First-principles data

tetragonal Al₆PdCa in P4/mmm, tetragonal by HSE06 hybrid DFT → density of states within about 0.2 eV of the Fermi energy 0.240 states/eV per atom
Fe3Co4Sn in P4/mmm by LDA (VWN) → density of states within about 0.2 eV of the Fermi energy 1.031 states/eV per atom, spin polarization near the Fermi level -62.78 %, highest spin moment of any atom 2.734 Bohr magnetons
tetragonal MoW₃O₁₂ in I4mm, tetragonal, uniaxial [100] strain of +2.4% by evGW0@r2SCAN → calculated minimum direct band gap 1.112 eV, median ħω of optical transitions 5.141 eV
hexagonal Ga₂Ti₃Zr₃ in P6̄m2, hexagonal by MACE-MPA-0 (machine-learned potential) → volume per atom 18.5 Å³/atom
tetragonal AlNiCoNb in P4₂/mmc, tetragonal by DFT (PBEsol) → volume per atom 12.9 Å³/atom
Ag5Zn3 in P4/mmm by DFT (PBEsol) → density of states within about 0.2 eV of the Fermi energy 0.253 states/eV per atom
CmPt2 in Fd-3m, -1% uniaxial strain along [111] by HSE06 hybrid DFT → calculated band gap E_g 0.00 eV
orthorhombic Mo₂WNbTe₈ in Pmm2, orthorhombic by r2SCAN+rVV10 → formation energy from the elements -0.30 eV per atom
monoclinic Ni₃CoCa₂ in C2/m, monoclinic, uniaxial [010] strain of +1.2% by r2SCAN meta-GGA → total magnetic moment per atom 0.00 Bohr magnetons per atom
monoclinic Al₂GaInN₄ in C2/m, monoclinic by r2SCAN meta-GGA → volume per atom 9.7 Å³/atom
Pt2NiCu2Al5 in Cm by HSE06 hybrid DFT (remark: doubtful: it includes the strain energy of another functional's geometry) → formation energy from the elements -0.70 eV per atom
rhombohedral Ru₂Sc₄Li in R3̄m, rhombohedral by r2SCAN meta-GGA → density of states within about 0.2 eV of the Fermi energy 0.694 states/eV per atom, isotropic shear modulus μ (Hill approximation) 21.26 GPa, Young's modulus (Voigt–Reuss–Hill average) 59.17 GPa, elastic stiffness coefficient c11 114.8 GPa, elastic stiffness coefficient c12 73.13 GPa, elastic stiffness coefficient c13 81.54 GPa